Simulation summary

[DD-r2SCAN] cubic boron arsenide (F-43m, no. 216), substitutional zinc impurity at the boron site, lowest formation energy configuration for each q (remark: not checked against measurements): lowest eigenvalue of the elastic dipole tensor in charge state 0 (positive for lattice expansion) = 7.8 eV, intermediate principal elastic dipole component, charge 0 (sign convention: positive = expansive) = 15.6 eV, largest eigenvalue of the defect force-dipole tensor at charge 0 (positive when the defect expands the lattice) = 15.6 eV
[DD-r2SCAN] α-quartz SiO2 (P3221), Hf on Si's site next to N on O's site, in its lowest form at each charge (remark: the pair may not be bound; the supercell may bias an open shell's anisotropy; not checked against measurements): lowest eigenvalue of the elastic dipole tensor in charge state 0 (positive for lattice expansion) = 0.4 eV, intermediate principal elastic dipole component, charge 0 (sign convention: positive = expansive) = 4.9 eV, largest eigenvalue of the defect force-dipole tensor at charge 0 (positive when the defect expands the lattice) = 11.8 eV
[HSE06] monoclinic hafnium oxide (P21/c, no. 14), substitutional barium impurity at the hafnium site next to a hydrogen interstitial, lowest formation energy configuration for each q (remark: not checked against measurements): P_min (q = -1, EF at VBM), lowest principal value of the elastic dipole tensor Pij (P > 0 for expansion) = 19.8 eV, middle of the three eigenvalues of the elastic dipole P, charge state q = -1, Fermi level pinned at the VBM, P > 0 for expansion = 31.1 eV, largest principal elastic dipole component, q = -1, Fermi level referenced to and set at the VBM (positive sign for lattice dilation) = 35.7 eV
[HSE06] wurtzite aluminum nitride, substitutional carbon impurity at the nitrogen site next to a substitutional carbon impurity at the nitrogen site, lowest formation energy configuration for each q (remark: not checked against measurements): P_min (q = -1, EF at VBM), lowest principal value of the elastic dipole tensor Pij (P > 0 for expansion) = -0.3 eV, middle of the three eigenvalues of the elastic dipole P, charge state q = -1, Fermi level pinned at the VBM, P > 0 for expansion = 16.6 eV, largest principal elastic dipole component, q = -1, Fermi level referenced to and set at the VBM (positive sign for lattice dilation) = 16.6 eV
[HSE06] tetragonal rutile tin dioxide, substitutional scandium impurity at the tin site, lowest formation energy configuration for each q (remark: the supercell may bias an open shell's anisotropy; not checked against measurements): P_min (q = +1, EF at VBM), lowest principal value of the elastic dipole tensor Pij (P > 0 for expansion) = -2.7 eV, middle of the three eigenvalues of the elastic dipole P, charge state q = +1, Fermi level pinned at the VBM, P > 0 for expansion = 6.1 eV, largest principal elastic dipole component, q = +1, Fermi level referenced to and set at the VBM (positive sign for lattice dilation) = 13.5 eV
[r2SCAN] wurtzite gallium nitride (P63mc, no. 186), substitutional manganese impurity at the gallium site next to a missing gallium atom, lowest formation energy configuration for each q (remark: the spin is unsure; not checked against measurements): lowest eigenvalue of the elastic dipole tensor in charge state 0 (positive for lattice expansion) = -2.0 eV, intermediate principal elastic dipole component, charge 0 (sign convention: positive = expansive) = 4.0 eV, largest eigenvalue of the defect force-dipole tensor at charge 0 (positive when the defect expands the lattice) = 4.4 eV
[DD-r2SCAN] wurtzite zinc oxide (P63mc, no. 186), substitutional mercury impurity at the zinc site, lowest formation energy configuration for each q (remark: not checked against measurements): lowest eigenvalue of the elastic dipole tensor in charge state 0 (positive for lattice expansion) = 8.9 eV, intermediate principal elastic dipole component, charge 0 (sign convention: positive = expansive) = 8.9 eV, largest eigenvalue of the defect force-dipole tensor at charge 0 (positive when the defect expands the lattice) = 9.0 eV
[HSE06] diamond cubic Si (Fd-3m), In on Si's site next to Te on Si's site, in its lowest form at each charge: lowest eigenvalue of the elastic dipole tensor in charge state 0 (positive for lattice expansion) = 9.3 eV, intermediate principal elastic dipole component, charge 0 (sign convention: positive = expansive) = 15.9 eV, largest eigenvalue of the defect force-dipole tensor at charge 0 (positive when the defect expands the lattice) = 15.9 eV
[DD-r2SCAN] C-type yttrium oxide, substitutional nitrogen impurity at the oxygen site next to a substitutional silicon impurity at the yttrium site, lowest formation energy configuration for each q (remark: not checked against measurements): lowest eigenvalue of the elastic dipole tensor in charge state 0 (positive for lattice expansion) = -14.9 eV, intermediate principal elastic dipole component, charge 0 (sign convention: positive = expansive) = -13.2 eV, largest eigenvalue of the defect force-dipole tensor at charge 0 (positive when the defect expands the lattice) = -9.6 eV
[HSE06] corundum (alumina), substitutional lanthanum impurity at the aluminum site next to a missing oxygen atom, lowest formation energy configuration for each q (remark: the supercell may bias an open shell's anisotropy; not checked against measurements): P_min (q = +1, EF at VBM), lowest principal value of the elastic dipole tensor Pij (P > 0 for expansion) = 19.9 eV, middle of the three eigenvalues of the elastic dipole P, charge state q = +1, Fermi level pinned at the VBM, P > 0 for expansion = 20.9 eV, largest principal elastic dipole component, q = +1, Fermi level referenced to and set at the VBM (positive sign for lattice dilation) = 26.4 eV
[DD-r2SCAN] monoclinic zirconia (P21/c, no. 14), substitutional calcium impurity at the zirconium site next to a substitutional chlorine impurity at the oxygen site, lowest formation energy configuration for each q (remark: the supercell may bias an open shell's anisotropy; unreliable, as a carrier is only weakly bound; not checked against measurements): P_min (q = -2, EF at VBM), lowest principal value of the elastic dipole tensor Pij (P > 0 for expansion) = 7.6 eV, middle of the three eigenvalues of the elastic dipole P, charge state q = -2, Fermi level pinned at the VBM, P > 0 for expansion = 21.3 eV, largest principal elastic dipole component, q = -2, Fermi level referenced to and set at the VBM (positive sign for lattice dilation) = 31.1 eV
[HSE06] 4H-silicon carbide, substitutional boron impurity at the silicon site next to a carbon-on-silicon antisite defect, lowest formation energy configuration for each q (remark: the pair may not be bound; not checked against measurements): P_min (q = -1, EF at VBM), lowest principal value of the elastic dipole tensor Pij (P > 0 for expansion) = -25.3 eV, middle of the three eigenvalues of the elastic dipole P, charge state q = -1, Fermi level pinned at the VBM, P > 0 for expansion = -24.9 eV, largest principal elastic dipole component, q = -1, Fermi level referenced to and set at the VBM (positive sign for lattice dilation) = -20.1 eV
[DD-r2SCAN] beta-gallium oxide, substitutional sulfur impurity at the oxygen site next to a gallium self-interstitial, lowest formation energy configuration for each q (remark: not checked against measurements): P_min (q = +1, EF at VBM), lowest principal value of the elastic dipole tensor Pij (P > 0 for expansion) = 34.3 eV, middle of the three eigenvalues of the elastic dipole P, charge state q = +1, Fermi level pinned at the VBM, P > 0 for expansion = 38.2 eV, largest principal elastic dipole component, q = +1, Fermi level referenced to and set at the VBM (positive sign for lattice dilation) = 49.1 eV
[DD-r2SCAN] β-silicon nitride, substitutional carbon impurity at the nitrogen site next to a substitutional germanium impurity at the silicon site, lowest formation energy configuration for each q (remark: not checked against measurements): P_min (q = -1, EF at VBM), lowest principal value of the elastic dipole tensor Pij (P > 0 for expansion) = 6.6 eV, middle of the three eigenvalues of the elastic dipole P, charge state q = -1, Fermi level pinned at the VBM, P > 0 for expansion = 15.2 eV, largest principal elastic dipole component, q = -1, Fermi level referenced to and set at the VBM (positive sign for lattice dilation) = 16.3 eV
[r2SCAN] zinc blende ZnS (F-43m, no. 216), substitutional sodium impurity at the zinc site next to a missing sulfur atom, lowest formation energy configuration for each q (remark: not checked against measurements): P_min (q = +1, EF at VBM), lowest principal value of the elastic dipole tensor Pij (P > 0 for expansion) = 7.2 eV, middle of the three eigenvalues of the elastic dipole P, charge state q = +1, Fermi level pinned at the VBM, P > 0 for expansion = 9.6 eV, largest principal elastic dipole component, q = +1, Fermi level referenced to and set at the VBM (positive sign for lattice dilation) = 9.6 eV
[HSE06] zinc blende gallium arsenide (F-43m, no. 216), substitutional carbon impurity at the arsenic site next to a gallium-on-arsenic antisite defect, lowest formation energy configuration for each q (remark: the spin is unsure): lowest eigenvalue of the elastic dipole tensor in charge state 0 (positive for lattice expansion) = -11.7 eV, intermediate principal elastic dipole component, charge 0 (sign convention: positive = expansive) = -9.6 eV, largest eigenvalue of the defect force-dipole tensor at charge 0 (positive when the defect expands the lattice) = -2.3 eV
[HSE06] anatase TiO2 (I41/amd), interstitial Br, in the lowest form on its migration path (remark: not checked against measurements): P_min (q = -1, EF at VBM), lowest principal value of the elastic dipole tensor Pij (P > 0 for expansion) = 13.3 eV, middle of the three eigenvalues of the elastic dipole P, charge state q = -1, Fermi level pinned at the VBM, P > 0 for expansion = 28.7 eV, largest principal elastic dipole component, q = -1, Fermi level referenced to and set at the VBM (positive sign for lattice dilation) = 30.5 eV
[HSE06] ordered Hf0.5Zr0.5O2 (Pc, no. 7), substitutional lanthanum impurity at the hafnium site next to a substitutional magnesium impurity at the hafnium site, alloy with ordered site occupancies, energetically preferred defect structure taken separately for each charge (remark: the pair may not be bound; not checked against measurements): P_min (q = -3, EF at VBM), lowest principal value of the elastic dipole tensor Pij (P > 0 for expansion) = 12.2 eV, middle of the three eigenvalues of the elastic dipole P, charge state q = -3, Fermi level pinned at the VBM, P > 0 for expansion = 24.2 eV, largest principal elastic dipole component, q = -3, Fermi level referenced to and set at the VBM (positive sign for lattice dilation) = 31.1 eV
[HSEsol] CuAu-I ordered InGaAs2 (P-4m2), Sn on In's site next to a vacancy of Ga, an ordered alloy, in its lowest form at each charge (remark: not checked against measurements): P_min (q = -2, EF at VBM), lowest principal value of the elastic dipole tensor Pij (P > 0 for expansion) = -8.4 eV, middle of the three eigenvalues of the elastic dipole P, charge state q = -2, Fermi level pinned at the VBM, P > 0 for expansion = -8.1 eV, largest principal elastic dipole component, q = -2, Fermi level referenced to and set at the VBM (positive sign for lattice dilation) = -5.4 eV
[HSE06] CaF2 (Fm-3m), O on F's site next to interstitial F, in its lowest form at each charge (remark: the supercell may bias an open shell's anisotropy; not checked against measurements): P_min (q = -1, EF at VBM), lowest principal value of the elastic dipole tensor Pij (P > 0 for expansion) = 5.0 eV, middle of the three eigenvalues of the elastic dipole P, charge state q = -1, Fermi level pinned at the VBM, P > 0 for expansion = 6.2 eV, largest principal elastic dipole component, q = -1, Fermi level referenced to and set at the VBM (positive sign for lattice dilation) = 6.2 eV
[DD-r2SCAN] BN (F-43m), S on N's site next to interstitial H, in its lowest form at each charge (remark: not checked against measurements): lowest eigenvalue of the elastic dipole tensor in charge state 0 (positive for lattice expansion) = 32.9 eV, intermediate principal elastic dipole component, charge 0 (sign convention: positive = expansive) = 32.9 eV, largest eigenvalue of the defect force-dipole tensor at charge 0 (positive when the defect expands the lattice) = 33.5 eV
[HSE06] diamond (carbon), substitutional nitrogen atom next to a substitutional tin atom, lowest formation energy configuration for each q: P_min (q = -1, EF at VBM), lowest principal value of the elastic dipole tensor Pij (P > 0 for expansion) = 28.7 eV, middle of the three eigenvalues of the elastic dipole P, charge state q = -1, Fermi level pinned at the VBM, P > 0 for expansion = 49.3 eV, largest principal elastic dipole component, q = -1, Fermi level referenced to and set at the VBM (positive sign for lattice dilation) = 82.5 eV
[r2SCAN] zinc blende indium phosphide (F-43m, no. 216), beryllium interstitial, at the global minimum of its migration energy profile (remark: a rival form or path lies close; this method missed its lab check): P_min (q = +2, EF at VBM), lowest principal value of the elastic dipole tensor Pij (P > 0 for expansion) = 3.4 eV, middle of the three eigenvalues of the elastic dipole P, charge state q = +2, Fermi level pinned at the VBM, P > 0 for expansion = 3.4 eV, largest principal elastic dipole component, q = +2, Fermi level referenced to and set at the VBM (positive sign for lattice dilation) = 8.2 eV
[DD-r2SCAN] rhombohedral lanthanum aluminate (R-3c, no. 167), substitutional nitrogen impurity at the oxygen site next to a substitutional silicon impurity at the aluminum site, lowest formation energy configuration for each q (remark: rough, as the host's stress is far from linear; the supercell may bias an open shell's anisotropy; not checked against measurements): P_min (q = +1, EF at VBM), lowest principal value of the elastic dipole tensor Pij (P > 0 for expansion) = -6.2 eV, middle of the three eigenvalues of the elastic dipole P, charge state q = +1, Fermi level pinned at the VBM, P > 0 for expansion = -2.1 eV, largest principal elastic dipole component, q = +1, Fermi level referenced to and set at the VBM (positive sign for lattice dilation) = -0.5 eV